Computed values

## ferroelectric orthorhombic HfO$_{2}$, Sr at the Hf position ($\mathrm{Sr_{Hf}}$), net spin 2 μB at charge +2 and 1 μB at charge +1, in a metastable form at charge +1
DD-r2SCAN results
remark: the same atoms are lower as another defect; such values missed their lab check
effective phonon energy (charge +2, along the +2/+1 configuration coordinate): 28 meV
relaxation energy (charge +1, from the geometry of charge +2): 1.45 eV
Huang Rhys factor (charge +1, from the geometry of charge +2): 43
effective phonon energy (charge +1, along the +2/+1 configuration coordinate): 30 meV
emission width at 0 K (electron capture at charge +2): 0.57 eV